Crystal	Space group	Functional	Result
monoclinic La₅CoGa	C2/c	DFT (r2SCAN)	number of 4s electrons per gallium atom in filled states 1.2; EF-referenced center of mass of the occupied Ga 4s partial DOS -5.81 eV; number of 4p electrons per gallium atom in filled states 2.1; EF-referenced center of mass of the occupied Ga 4p partial DOS -1.30 eV
triclinic LiNbAs₂O₇	P1	DFT (r2SCAN)	hole effective mass along a direction 6° from [011] 1.7 m_e; hole effective mass along a direction 9° from [011̄] 2.3 m_e; hole effective mass at 8° from the normal to the bc plane 7.9 m_e